| Formula | Case | Functional | Remark | Result |
|---|---|---|---|---|
| adsorbate-free Si(001)-(2x1) | band of the Ge-B stretch of BH2 bonded to two Ge (mixed with the skeletal bend at Ge bonded to B, Ge and two Si; the lower in wavenumber of 2 such; one mode per cell) at the reacting site after the step BH3(g) → BH2* + H* (at the two atoms of one dimer (bare Ge and bare Ge)), slab model with a cell area of 2.4 nm² | r²SCAN+rVV10 | the product may have lower forms | wave number (harmonic) 331 1/cm; harmonic frequency with H replaced by D 308 1/cm |
| reaction CHF$_2$OCH$_3$⁺(g) → CHF$_2$⁺(g) + OCH$_3$(g) | parent molecule: difluoromethyl methyl ether | ωB97M-V//ωB97X-D3(BJ) | not checked against measurements | dissociation energy (T = 0 K) 1.92 eV |